Simulation summary

Measurements on Li3PO4 (orthorhombic) find a formation enthalpy of -2092 kJ/mol.
Task: estimate the MACE-MPA-0 (machine-learned potential) result for Li3PO4 (space group I-42m).
Answer: energy of formation -2.52 eV per atom

Q: What does PET-OMat-S (machine-learned potential) give for Zr2Sn (space group I4/mcm)?
A: The energy of formation is -0.44 eV per atom.

Task: estimate the r2SCAN result for Ru3Ir (space group P63/mmc).
Answer: energy of formation -0.06 eV per atom

Task: estimate the vdW-DF-cx result for Cu2BiSbS2F4 (space group Amm2) (remark: doubtful: it relaxed to a cell whose proportions differ from the given one's by over 8%).
Answer: energy of formation -1.36 eV per atom